First-principles data

According to GAM, F substituting for O (site 3 of 4) in BaGa4O7 [C2/c] (1 in 14) (remark: doubtful: it includes the strain energy of another functional's geometry) has a substitution energy of 0.26 eV.